First-principles data

Q: What does rev-vdW-DF2 give for a (11-20)-oriented surface of AlSc2 (P63/mmc) (4.9 Å thick)?
A: The E_vac − EF is 3.6 eV.

Task: estimate the HSE06@PBE result for 2H-germanium carbide.
Answer: computed VBM–CBM gap 3.2 eV

Q: What does PBE give for a Nb atom occupying a Ti lattice site (NbTi) in ordered Hf0.5Ti0.5O2 (I-4m2) (1 of 5 replaced)?
A: The computed widest gap in the density of states around EF is 2.572 eV and the computed energy gap between occupied and unoccupied states is 0.000 eV.
Measurements on Hf0.5Ti0.5O2 (orthorhombic, Pbcn) find an optical gap of 3.42 eV (nanostructure, nanocrystalline sputtered film, allowed indirect transition, optical transmission).

Q: What does r2SCAN give for LiMg4B3N6 (Im-3m)?
A: The average electronic part of the relative permittivity is 4.245, the long-wavelength index of refraction (isotropic average) is 2.060 and the signed birefringence (nε − nω) is 0.000.